First-principles data

Calculations on Er on Ca's site in CaF2 in Fm-3m with DD-RSH-CAM yield a distance from the Er atom to its nearest neighbour, F (charge +1) of 2.27 Å, a displacement of the Er atom from the lattice site (charge +1) of 0.00 Å, a distance from the Er atom to its nearest neighbour, F (charge 0) of 2.28 Å, a displacement of the Er atom from the lattice site (charge 0) of 0.17 Å, a distance from the Er atom to its nearest neighbour, F (charge -1) of 2.27 Å and a displacement of the Er atom from the lattice site (charge -1) of 0.28 Å.